Compound, Space group, System, Theory, Remark, Result
the gas-phase dissociation TaF4(SMe) → TaF4 + SMe, -, -, r²SCAN-D4//ωB97X-D3(BJ), not checked against measurements, bond dissociation energy at 0 K 3.30 eV
gaseous Co3(CO)9Se, -, "from the crystal with space group P-1, 2 formula units per primitive cell", r²SCAN on an unrelaxed geometry taken from a crystal, -, energy of the S = 15/2 state relative to the S = 1/2 state 2078 kJ/mol
vacant O site near the interface of orthorhombic-phase Hf0.5Zr0.5O2(100) on amorphous SiO2, -, "3.0 Å into the orthorhombic Hf0.5Zr0.5O2 layer from interface 1, coordinated by 2 Hf plus 2 Zr", HISS, one site in one model; a nearby site is lower; a lower state of another sort isn't counted; the same calculation in HSE06 missed its lab check, CTL (+2/+1) relative to the o-Hf0.5Zr0.5O2 VBM 4.75 eV
sapphire (Al2O3), -, "substitutional La on the Al site (LaAl), charge +1, spin 1/2, about C1 symmetry, nucleus: Al with 6 O at 1.78 to 2.05 Å, 2.01 Å from the atom with the most spin", HSE06, the isotropic part lacks core polarization, aluminum-27 A-tensor principal value closest to zero -11.1 MHz; ²⁷Al principal hyperfine constant A_ii (middle in magnitude) -12.5 MHz; principal ²⁷Al hyperfine coupling of largest magnitude -13.4 MHz
Al2Cu, I4/mcm, "free-standing 0.8 nm thick (100) film, 8 atomic layers, symmetric Al termination, as-cut d_12 = 1.09 Å to the subsurface Al layer, T = 300 K, I ∥ [010]", r2SCAN, not checked against measurements, ballistic conductance per unit width 7.79 G₀/nm; Sharvin conductance per unit area 0.755 ×10¹⁵ S/m²; per-area ballistic conductance ratio (G/A)/(G/A)_bulk 0.813; CRTA conductivity divided by the bulk value at identical τ 0.897
gas-phase dissociation TiCl4(SMe2) → TiCl4 + Me2S, -, -, ωB97M-V//ωB97X-D3(BJ), not checked against measurements, bond dissociation energy at 0 K 0.50 eV
the gas-phase ion-pair formation e⁻ + MoO(Me-amd)2 → Mo(Me-amd)2⁺ + O⁻ + e⁻, -, "Me-amd: N,N'-dimethylacetamidinato", ωB97M-V//ωB97X-D3(BJ), not checked against measurements, thermodynamic threshold energy at 0 K 10.93 eV
"amorphous multicomponent oxide with In, Ga and Zn cations in a mole ratio of 5:1:6", -, "O atom (neighbours Zn at 1.97 Å (which has 4 O), In at 2.15 Å (6 O), In at 2.17 Å (6 O); H at 2.26 Å; 2.26 Å from the defect) at interstitial H (charge 0; as H on metal; nearest metals Zn at 1.7 Å, In at 2.5 Å, Zn at 3.1 Å, In at 3.1 Å and In at 3.3 Å)", LAK on r²SCAN geometries, a learned potential made the glass; the structure isn't a minimum in HSE06; this form is never the stable one in HSE06, l = 0 component of the spin population in the atom's PAW augmentation sphere 0.007 electrons; p-projected spin density integrated over the atomic PAW sphere 0.220 electrons
"amorphous multicomponent oxide with In, Ga and Zn cations in a mole ratio of 2:1:1", -, "In atom (bonded to 5 O at 2.06 to 2.33 Å), pristine structure from quench run 1", LAK on r²SCAN geometries, "such values missed their lab check, which had only other elements; a learned potential made the glass", QCC C_Q for In-115 -296 MHz
gas-phase reaction Si(iPr)Cl3 → SiCl3 + iPr, -, -, ωB97M-V//PBE0-D3(BJ), -, "DH_298 (bond dissociation enthalpy) 372.5 kJ/mol; reaction Gibbs energy, Δ_rG, at T = 298 K and p = 1 bar 314 kJ/mol; reaction Gibbs energy, Δ_rG, at T = 500 K and p = 1 bar 274 kJ/mol; reaction Gibbs energy, Δ_rG, at T = 700 K and p = 1 bar 234 kJ/mol"
the aqueous reaction HF + Si(OH)(CH2SiH3)3 → SiH3(CH3) + SiF(OH)(CH2SiH3)2, -, "undissociated molecules at 1 mol/L in pure water, no explicit solvent", LC-ωPBE-D3(BJ)/SMD//B3LYP-D4, checked against only a few measurements; the continuum hydrates HF too weakly, Gibbs free energy of reaction at 25 °C -126.8 kJ/mol
Sb in place of one Si atom 4.2 Å below the Si-terminated TaSi2(10-12) surface, -, -, rev-vdW-DF2, this method missed its lab check on pure metals, ΔE for host + SbH3(g) → host with Sb in place of one Si + 3/2 H2(g) + Si(s) 0.20 eV